With r2SCAN+rVV10, we obtain for the reaction Ru(chd)(CO)3 → C9H7O3Ru* + H* (by C-H scission, with the H going to the surface's N; Ru(chd)(CO)3 = tricarbonyl(1,3-cyclohexadiene)ruthenium) on bare TiN(100) (1.16 nm² cell) a qB(reacting Ti, TS) from Bader charge analysis of 1.90 e, a qB(reacting N, TS) from Bader charge analysis of -1.71 e, a qB(reacting C, TS) from Bader charge analysis of -0.52 e and a qB(reacting H, TS) from Bader charge analysis of 0.34 e.